Simulation summary

| formula | space group | case | functional | remark | result |
|---|---|---|---|---|---|
| RuPSe (010) surface | P21/c, #14 | t_film = 8.9 Å | r²SCAN | - | surface energy 1.26 J/m2 |
| ordered Al0.25In0.75O | Amm2, #38 | - | rSCAN | doubtful | hole mass (harmonic mean over directions) 0.696 m_e |
| NiAu2Zn | - | (110) film, about 8 Å thick, with Cu for the outermost Au | HSE06 | - | work function 4.30 eV |
| MgHg2Te3 (010) surface | Imm2, #44 | t_film = 20.6 Å | HSE06 | - | ionization energy 5.71 eV |
| TlNbOF4 (100) surface | C2, #5 | t_film = 9.3 Å | PBEsol | - | mean distance to the nearest neighbour 1.974 Å; distance between the film's outermost nuclei 8.054 Å; shortest distance between two atoms 1.781 Å |
| Mo2As3P | P1 | - | r²SCAN | - | density of states within about 0.4 eV of the Fermi level 0.209 states/eV per atom; energy of mixing from MoP2 and MoAs2 in the Cmc21 structure 19.83 meV/atom |
| BaCoSi2 | - | (100) thin film, approximately 10 Å thick, indexed in the unit cell of the ordered structure | AM05 | - | density of states within about 0.2 eV of the Fermi level 0.788 states/eV per atom |
| cubic perovskite RbCaH3 | - | Y incorporated on the Ca sublattice, Y doping level: 25% | WC | doubtful | net spin moment of the cell 0.001 μB; largest spin moment on one atom 0.000 μB |